Calculated properties

## PtCoSi<sub>4</sub> (No. 123), cobalt-site copper, site fraction 1/4
LDA results
electronic DOS in a window of about ±0.4 eV centered on the Fermi energy: 0.223 states/eV per atom

## CoTiGe (No. 157)
SCAN results
net spin moment: 0.28 Bohr magnetons per atom

## PbBr2 (R-3m), sheet, 1 layer
r2SCAN+rVV10 results
VBM depth below vacuum: 7.35 eV

## Si<sub>2</sub>CGe (11-20) surface (No. 156), thickness t = 5.2 Å
r2SCAN results
E<sub>surf</sub>: 0.71 J m-2